{"formula": "F at the Σ17 (530)[001] symmetric tilt grain boundary in bcc Mo", "case": "interstitial, 3.46 solute atoms per nm²", "xc": "r²SCAN", "remark": "the solute changed the boundary's structure", "shortest F-Mo distance [Å]": 2.21, "Bader charge of the F solute [e]": -0.82, "expansion normal to the boundary, relative to the clean one [Å]": 0.33}
{"formula": "amorphous oxide with a metal composition of In:Ga:Zn = 3:2:1", "case": "O atom (of a hydroxyl; neighbours Ga at 1.90 Å (which has 5 O), Zn at 1.95 Å (4 O), In at 2.65 Å (6 O); H at 1.002 Å; 1.0 Å from the defect) at interstitial H (charge -1; as a hydroxyl; nearest metals Ga at 2.4 Å, Ga at 2.5 Å, Zn at 2.5 Å, In at 2.7 Å and In at 2.7 Å)", "xc": "HSE06 on r²SCAN geometries", "remark": "such values missed their lab check; a learned potential made the glass; it may ionize in a larger cell; metals trap two of the electrons, and in HSE06 such forms are almost never as stable as charge +1", "quadrupole coupling C_Q of ¹⁷O [MHz]": 4.29, "field-gradient asymmetry η": 0.49}
{"formula": "Al₀.₇₅Sc₀.₂₅N in the zinc blende structure with hafnium occupying 2.08% of the cation sites and carbon 2.08% of the anion sites", "case": "stress-free, Al₃₅Sc₁₂HfCN₄₇ SQS supercell, one configuration", "xc": "r²SCAN+rVV10", "remark": "not checked against measurements", "energy relative to the wurtzite phase [meV per formula unit]": 106.2}
{"formula": "aqueous complexation reaction [Ge(OH)₆]²⁻ + C₇H₆O₃ = [Ge(C₇H₄O₃)(OH)₄]²⁻ + 2 H₂O", "case": "ligand, in any protonation state: salicylate", "xc": "ωB97M-V/SMD//B3LYP-D4 with 12 explicit outer waters", "remark": "not checked against measurements, and ωB97M-V/SMD's mean absolute error on binding constants is 2.5 log units", "log10 of the equilibrium constant at 25 °C": 12.5, "standard Gibbs energy of reaction at 25 °C [kJ/mol]": -71.5}
{"formula": "[Ga(H₂O)₆]³⁺(aq) + C₁₀H₈N₂(aq) ⇌ [Ga(C₁₀H₈N₂)(H₂O)₄]³⁺(aq) + 2 H₂O", "case": "ligand, in any protonation state: 2,2′-bipyridine", "xc": "PBE0-D3(BJ)/SMD//B3LYP-D4 with 12 explicit outer waters", "remark": "the same calculation in ωB97M-V/SMD missed its lab check; the method's mean absolute error on like measurements is 3.3 log units", "log10 of the binding constant at 25 °C": 10.5}
{"formula": "GaN(0001), with three Cl for every four top Ga atoms", "case": "one impact of a neutral 15 eV Ar atom, incident along the normal, aimed at a point 0.1 Å from the highest atom, which is Cl, on a line that passes 0.13 Å from Cl 2.1 Å above the top and 0.40 Å from Ga at the top, slab at 0 K", "xc": "r²SCAN molecular dynamics", "remark": "one trajectory, not a mean", "greatest depth of the Ar (below the host's highest atom, negative above it) [Å]": -3.47, "closest approach of the projectile to any Cl atom [Å]": 1.78}
{"formula": "clean Cu(111) surface", "case": "surface Cu atom (bonded to 9 Cu, and to Zn of the adsorbate; level with the adsorbate-free surface's top heavy atom; one of 3 alike) beside the adsorbed product of the step ZnEt* → Zn* + Et* (earlier: ZnEt2 dissociates at its bond to Et), adsorbed at an areal density of 1.14/nm²", "xc": "PBEsol ΔSCF on r²SCAN+rVV10 geometries", "remark": "its lab check passed, but had no case like this; the product may have lower forms", "core-level Cu 2p3/2 binding energy (from the Fermi level, calibrated to one measured line) [eV]": 932.83, "core-level Cu 2p3/2 binding-energy shift (relative to the substrate's own line) [eV]": 0.02}
{"formula": "m-ZrO₂ (space group P21/c) with substitutional Y at 3.12% of cation sites and Cl at 1.56% of anion sites", "case": "stress-free, Zr₃₁YO₆₃Cl SQS supercell, one configuration", "xc": "r²SCAN", "remark": "not checked against measurements", "shortest edge of the pseudocubic cell [Å]": 5.170, "middle edge of the pseudocubic cell [Å]": 5.268, "longest edge of the pseudocubic cell [Å]": 5.310}